First-principles data

Q: What does DFT-r2SCAN give for the (110) face of tetragonal In$_8$Sn intermetallic (space group I4/mmm, tetragonal) (d$_{slab}$ = 20.4 Å)?
A: The mean distance to the nearest neighbour is 3.200 Å, the distance between the film's outermost nuclei is 18.20 Å and the shortest distance between two atoms is 3.170 Å.

Task: estimate the DFT-HSE06 result for the (100) face of monoclinic indium gallium phosphide (InGa$_2$P$_3$) (space group C2, monoclinic) (d$_{slab}$ = 5.9 Å).
Answer: mean distance to the nearest neighbour 2.375 Å, distance between the film's outermost nuclei 4.282 Å and shortest distance between two atoms 2.314 Å

Task: estimate the DFT-HSE06 result for the (010) surface of HfMnO4 (space group P2/c) (5.1 Å film) (remark: not the ground state).
Answer: mean distance to the nearest neighbour 1.844 Å, distance between the film's outermost nuclei 4.197 Å and shortest distance between two atoms 1.771 Å

Task: estimate the DFT-HSE06 result for the (11$\bar{2}$0) face of rhombohedral yttrium gallium selenide (YGaSe$_2$) (space group R$\bar{3}$m, rhombohedral) (d$_{slab}$ = 6.0 Å).
Answer: mean distance to the nearest neighbour 2.816 Å, distance between the film's outermost nuclei 4.120 Å and shortest distance between two atoms 2.699 Å

Task: estimate the DFT-PBEsol result for the (010) face of monoclinic silver indium zirconium telluride (AgInZrTe$_3$) (space group P2$_1$/m, monoclinic) (d$_{slab}$ = 4.1 Å).
Answer: mean distance to the nearest neighbour 2.753 Å, distance between the film's outermost nuclei 3.662 Å and shortest distance between two atoms 2.696 Å

Task: estimate the DFT-r2SCAN result for the (010) face of orthorhombic VPd$_6$Cu$_5$ intermetallic (space group Cmmm, orthorhombic) (d$_{slab}$ = 17.5 Å).
Answer: mean distance to the nearest neighbour 2.578 Å, distance between the film's outermost nuclei 15.76 Å and shortest distance between two atoms 2.524 Å

Q: What does DFT-HSE06 give for the (010) face of monoclinic potassium thorium oxide (K$_4$ThO$_4$) (space group C2/m, monoclinic) (d$_{slab}$ = 7.5 Å)?
A: The mean distance to the nearest neighbour is 2.371 Å, the distance between the film's outermost nuclei is 6.146 Å and the shortest distance between two atoms is 2.160 Å.

Task: estimate the DFT-r2SCAN result for the (10$\bar{1}$1) face of rhombohedral Au$_2$AgZn$_4$ intermetallic (space group R$\bar{3}$m, rhombohedral) (d$_{slab}$ = 7.4 Å).
Answer: mean distance to the nearest neighbour 2.580 Å, distance between the film's outermost nuclei 6.711 Å and shortest distance between two atoms 2.568 Å

Task: estimate the DFT-r2SCAN result for the (100) surface of Y5AsSb4 (space group I4/mmm) (8.6 Å film).
Answer: mean distance to the nearest neighbour 2.965 Å, distance between the film's outermost nuclei 7.080 Å and shortest distance between two atoms 2.812 Å

Q: What does DFT-PBEsol give for the (11$\bar{2}$0) face of trigonal ordered Ba$_{0.5}$Ca$_{0.5}$ZnGe (space group P$\bar{3}$m1, trigonal) (d$_{slab}$ = 6.5 Å)?
A: The mean distance to the nearest neighbour is 2.708 Å, the distance between the film's outermost nuclei is 4.684 Å and the shortest distance between two atoms is 2.461 Å.

Q: What does DFT-PBEsol give for a (101) film of Y3Rh2Sn (about 10 Å thick (on the ordered crystal's own axes), with Ir for the outermost Rh)?
A: The mean distance to the nearest neighbour is 2.834 Å, the height between the outermost atoms is 7.974 Å and the distance from a replaced site to the nearest atom of the rest of the film is 2.682 Å.

Task: estimate the DFT-r2SCAN result for the (10$\bar{1}$0) face of hexagonal hafnium vanadium arsenide (Hf$_6$VAs$_2$) (space group P$\bar{6}$2m, hexagonal) (d$_{slab}$ = 6.4 Å).
Answer: mean distance to the nearest neighbour 2.733 Å, distance between the film's outermost nuclei 4.688 Å and shortest distance between two atoms 2.664 Å